Calculated properties

α-trilithium nitride, Ni_Li defect (6-fold site), substitution level 1/24 / GGA-PBE / net spin moment of the cell 1.052 μB / largest spin moment on one atom 0.781 μB
Si2CGe in #156 / PET-OMAD-S (machine-learned potential) / volume 15.0 Å³/atom
Fe2CoMn in #123, (110) face, 3.9 Å thick film / r2SCAN meta-GGA / density of states within about 0.2 eV of the Fermi level 0.911 states/eV per atom / spin polarisation near the Fermi level -63.11 % / largest spin moment on one atom 3.595 μB
ordered Hf0.5Zr0.5Se2 in #119, (100) face, 5.3 Å thick film / HSE06 hybrid DFT / electron affinity 4.77 eV
CrAu4 in #87, (110) face, 13.9 Å thick film / RPBE / work function 4.39 eV
ordered Mg0.5Zn0.5SiO3 in #146 / MACE-MPA-0 (machine-learned potential) / shear modulus (Hill average) 89.51 GPa / Young's modulus (Hill average) 230.1 GPa / elastic constant C11 392.2 GPa / elastic constant C12 142.0 GPa / elastic constant C13 71.86 GPa / elastic constant C33 288.1 GPa
Sc2Pt3Si2 in #55, Si_i⁰ defect, supercell size: 28 atoms / WC / density of states within about 0.4 eV of the Fermi level 0.312 states/eV per atom
Gd2O3 (gadolinium sesquioxide), (0001) thin film, approximately 12 Å thick / WC / net moment 2.80 μB/atom
ordered HfS1.5Se0.5 in #156, P_S defect (site 3 of 3), substitution level 1/12 / rev-vdW-DF2 (remark: doubtful) / net spin moment of the cell 0.007 μB / largest spin moment on one atom 0.001 μB
GaAlSb2 in Cm / GGA-PBEsol / density 4.877 g/cm³ / mean distance to the nearest neighbour 2.653 Å / lattice constant a 14.40 Å / lattice constant b 4.345 Å / lattice constant c 12.28 Å / β of the conventional cell 115.2 °
B2 TiRu in #221, (110) face, 6.5 Å thick film / vdW-DF-cx (remark: doubtful: it includes the strain energy of another functional's geometry) / surface energy 3.04 J/m2
Pt2Ag2MgPb in #44 / DFT-LDA / volume 18.1 Å³/atom
ordered Na0.75Li0.25S in #187 / GGA-PBEsol / mean electron mass 0.41 m_e
cubic dilithium sulfide, (111) face, 9.9 Å thick film / GGA-PBE / electron affinity 1.11 eV
4H-stannic sulfide, freestanding sheet, 1 ML / HSE06 hybrid DFT / computed smallest direct gap 2.724 eV; vs experimental value: bulk SnS2 (CdI2 type, P-3m1): smallest direct gap = 2.88 eV (single crystal, forbidden direct transitions, optical absorption)
In2S3 (diindium trisulfide) in #148, (11-20) face, 9.7 Å thick film / HSE06 hybrid DFT / computed band gap 2.19 eV; vs experimental value: bulk In2S3 (β, I41/amd): band gap = 2.1 eV (indirect)